Calculated properties

HSE06 gives the nitrogen interstitial in AlSb a distance from the N atom to its nearest neighbour, Al (charge +1) of 1.82 Å, a distance from the N atom to its nearest neighbour, Al (charge 0) of 1.80 Å, a distance from the N atom to its nearest neighbour, Al (charge -1) of 1.78 Å and a distance from the N atom to its nearest neighbour, Al (charge -3) of 1.91 Å.